Compound & Symmetry & Case & Theory & Result \\
\hline
Al1 Ni4 W1 & #216 & - & HSE03 & theoretical band gap 0.0 eV \\
Al2 Ca1 O6 Zr1 & #155 & - & SevenNet-l3i5+D3(BJ) (machine-learned potential) & energy of formation -3.1 eV/atom \\
C2 S1 Sn1 Ta4 & #187 & - & PET-MAD-S 1.6 (machine-learned potential) & lowest optical phonon at the zone centre (negative if imaginary) 54.62 cm⁻¹ \\
C2 Cu1 F6 O6 S2 & #2 & -0.5% [010] uniaxial strain & r2SCAN+D3(BJ) & longest distance from S to its first shell of neighbours 1.461 Å; mean transverse strain 0.098 % \\
Al3 Ga1 N7 Sc3 & #160 & +1% [1-100] uniaxial strain & r²SCAN & volume 10 Å³/atom \\
HfSiC2 & R3m & +2.25% uniaxial strain along [0001] & GGA-PBEsol & median energy of the optical transitions 3.880 eV; energy relative to the unstrained cell 6.711 meV/atom; uniaxial stress, positive in tension 7.459 GPa \\
Mg4 Pb1 S1 Se4 & #160 & - & r²SCAN & energy of formation -1.3 eV/atom \\
V3Pd2Pt & P4/mmm & - & GW (G0W0 from PBE) & density of states within about 0.2 eV of the Fermi level 0.821 states/eV per atom \\